{"compound": "Mg2Ir2Ge", "space_group": "C2/c", "method": "r²SCAN", "R(450 nm) [%]": 43, "R(550 nm) [%]": 45, "R(633 nm) [%]": 45, "R(650 nm) [%]": 45}